Computed values

When a neutral Cr antisite on the Ta site in trigonal HfTaCr4N6 (space group P3m1) (48-site supercell) is calculated with DFT-PBE (remark: not the ground state), the average outward breathing displacement of the defect's nearest neighbours is -0.051 Å and the largest atomic shift in the host crystal is 0.097 Å.
When a neutral P vacancy defect (site 4 of 5) in monoclinic InGa4P5 (space group Cm) (30-site supercell) is calculated with DFT-PBEsol, the average outward breathing displacement of the defect's nearest neighbours is -0.207 Å and the largest atomic shift in the host crystal is 0.328 Å.
When a neutral Sc antisite on the Al site in tetragonal ScGa2AlN4 (space group P-42m) (32-site supercell) is calculated with DFT-PBEsol, the average outward breathing displacement of the defect's nearest neighbours is 0.153 Å and the largest atomic shift in the host crystal is 0.153 Å.
When a neutral Nb antisite on the W site in hexagonal NbWTe4 (space group P-6m2) (24-site supercell) is calculated with rev-vdW-DF2, the average outward breathing displacement of the defect's nearest neighbours is 0.036 Å and the largest atomic shift in the host crystal is 0.042 Å.
We ran DFT-PBE on a neutral As vacancy defect in SC16 GaAs (32-site supercell) and found that its average outward breathing displacement of the defect's nearest neighbours is -0.170 Å and its largest atomic shift in the host crystal is 0.835 Å.
When a neutral Nb vacancy defect in hexagonal FeNbSe4 (space group P-6m2) (24-site supercell) is calculated with rev-vdW-DF2, the average outward breathing displacement of the defect's nearest neighbours is 0.013 Å and the largest atomic shift in the host crystal is 0.079 Å.
We ran DFT-PBE on a neutral As vacancy defect (site 2 of 2) in rhombohedral In4PAs2Sb (space group R3m) (32-site supercell) and found that its average outward breathing displacement of the defect's nearest neighbours is -0.221 Å and its largest atomic shift in the host crystal is 0.463 Å.
We ran DFT-PBE on a neutral Cs antisite on the Ba site in monoclinic CsBaSb4 (space group Pm) (36-site supercell) and found that its average outward breathing displacement of the defect's nearest neighbours is 0.117 Å and its largest atomic shift in the host crystal is 0.288 Å.
When a neutral Ga antisite on the In site in hexagonal In2GaAlO6 (space group P-6m2) (30-site supercell) is calculated with DFT-r2SCAN, the average outward breathing displacement of the defect's nearest neighbours is -0.133 Å and the largest atomic shift in the host crystal is 0.134 Å.
When a neutral Ti vacancy defect in tetragonal BaSrTi2O6 (space group I4mm) (30-site supercell) is calculated with DFT-PBEsol, the average outward breathing displacement of the defect's nearest neighbours is 0.110 Å and the largest atomic shift in the host crystal is 0.214 Å.
We ran DFT-r2SCAN on a neutral Hg antisite on the Se site in trigonal Cd2HgSeTe2 (space group P3m1) (24-site supercell) and found that its average outward breathing displacement of the defect's nearest neighbours is 0.158 Å and its largest atomic shift in the host crystal is 0.326 Å.
When a neutral In antisite on the Ga site in rhombohedral ZnInGaO4 (space group R3m) (28-site supercell) is calculated with DFT-PBEsol, the average outward breathing displacement of the defect's nearest neighbours is 0.127 Å and the largest atomic shift in the host crystal is 0.160 Å.
When a neutral Ga vacancy defect in rhombohedral InGaS2 (space group R3m) (28-site supercell) is calculated with PBE+D3(BJ), the average outward breathing displacement of the defect's nearest neighbours is -0.540 Å and the largest atomic shift in the host crystal is 1.228 Å.
We ran DFT-PBEsol on a neutral Si vacancy defect (site 1 of 3) in monoclinic GeSi5 (space group C2/m) (36-site supercell) and found that its average outward breathing displacement of the defect's nearest neighbours is -0.237 Å and its largest atomic shift in the host crystal is 0.503 Å.
When a neutral O vacancy defect (next to 1 Ta and 1 Ti) in tetragonal Sr2TiTaO6 (space group P4/mmm) (30-site supercell) is calculated with DFT-r2SCAN, the average outward breathing displacement of the defect's nearest neighbours is -0.050 Å and the largest atomic shift in the host crystal is 0.142 Å.
When a neutral Sn antisite on the Ge site (site 2 of 7) in trigonal SnGe7 (space group P3m1) (32-site supercell) is calculated with DFT-PBEsol, the average outward breathing displacement of the defect's nearest neighbours is 0.110 Å and the largest atomic shift in the host crystal is 0.164 Å.
We ran DFT-PBEsol on a neutral Al-on-Cu antisite in AuCuAl4 (space group I422) (24-atom cell) and found that its average outward breathing displacement of the defect's nearest neighbours is 0.081 Å and its largest atomic shift in the host crystal is 0.113 Å.
We ran DFT-PBEsol on a neutral Mo vacancy defect in Cr3Si-type Mo3Al (32-site supercell) and found that its average outward breathing displacement of the defect's nearest neighbours is -0.009 Å and its largest atomic shift in the host crystal is 0.076 Å.
We ran DFT-PBE on a neutral As-on-Ga antisite in In3GaAs4 (space group P-43m) (32-atom cell) and found that its average outward breathing displacement of the defect's nearest neighbours is 0.111 Å and its largest atomic shift in the host crystal is 0.111 Å.
We ran DFT-PBEsol on a neutral Cr vacancy defect in orthorhombic MoCr2Si6 (space group C222) (36-site supercell) and found that its average outward breathing displacement of the defect's nearest neighbours is -0.036 Å and its largest atomic shift in the host crystal is 0.079 Å.
When a neutral Li-on-Sn antisite in LiSnCl3 (space group R3c) (30-atom cell) is calculated with DFT-PBE, the average outward breathing displacement of the defect's nearest neighbours is 0.212 Å and the largest atomic shift in the host crystal is 0.879 Å.
We ran DFT-PBE on a neutral Ti vacancy defect (next to 8 Si and 4 Ti) in monoclinic Ti8Si7Ge (space group P2/m) (32-site supercell) and found that its average outward breathing displacement of the defect's nearest neighbours is -0.069 Å and its largest atomic shift in the host crystal is 0.153 Å.
We ran DFT-PBE on a neutral P vacancy (site 2 of 3) in Nb6AsP5 (space group C2) (36-atom cell) and found that its average outward breathing displacement of the defect's nearest neighbours is 0.023 Å and its largest atomic shift in the host crystal is 0.052 Å.
We ran DFT-PBE on a neutral Be antisite on the Co site in CsCl-type BeCo (32-site supercell) and found that its average outward breathing displacement of the defect's nearest neighbours is 0.032 Å and its largest atomic shift in the host crystal is 0.049 Å.
We ran DFT-PBE on a neutral N vacancy defect (site 8 of 8) in monoclinic In2Ga5AlN8 (space group Pm) (32-site supercell) and found that its average outward breathing displacement of the defect's nearest neighbours is -0.018 Å and its largest atomic shift in the host crystal is 0.271 Å.
We ran DFT-PBEsol on a neutral Si vacancy defect (3-fold site) in hexagonal Si2CGe (space group P6_3mc) (32-site supercell) and found that its average outward breathing displacement of the defect's nearest neighbours is 0.068 Å and its largest atomic shift in the host crystal is 1.912 Å.
We ran rev-vdW-DF2 on a neutral Te antisite on the W site (next to 6 S) in trigonal W2S3Te (space group P3m1) (24-site supercell) and found that its average outward breathing displacement of the defect's nearest neighbours is 0.139 Å and its largest atomic shift in the host crystal is 0.148 Å.
We ran DFT-PBEsol on a neutral Te vacancy in trigonal Te (space group P3221) (27-atom cell) (remark: doubtful) and found that its average outward breathing displacement of the defect's nearest neighbours is -0.610 Å.
We ran DFT-r2SCAN on a neutral Si vacancy (next to 3 Si and 1 Sn) in SnSi3 (space group R-3m) (32-atom cell) (remark: doubtful: a label or description may not fit the structure that was computed) and found that its average outward breathing displacement of the defect's nearest neighbours is -0.521 Å and its largest atomic shift in the host crystal is 2.301 Å.
When a neutral Ge vacancy defect (site 8 of 9) in trigonal SnGe9Si6 (space group P3m1) (48-site supercell) is calculated with DFT-PBE, the average outward breathing displacement of the defect's nearest neighbours is -0.423 Å and the largest atomic shift in the host crystal is 0.669 Å.
When a neutral P vacancy defect (5-fold site) in monoclinic CuP2 (space group P2_1/c) (24-site supercell) is calculated with DFT-r2SCAN, the average outward breathing displacement of the defect's nearest neighbours is -0.083 Å and the largest atomic shift in the host crystal is 1.216 Å.
We ran PBE+D3(BJ) on a neutral Ti-on-Sn antisite in TiSnTe4 (space group P2/m) (24-atom cell) and found that its average outward breathing displacement of the defect's nearest neighbours is -0.197 Å and its largest atomic shift in the host crystal is 0.243 Å.